Computed values

r²SCAN+rVV10 run on tetragonal Ta9O21(PO4) (I-4, #82) finished: ρ = 7.37 g cm⁻³, energy relative to competing phases = 2 meV/atom, cohesive energy of the solid = 7.35 eV per atom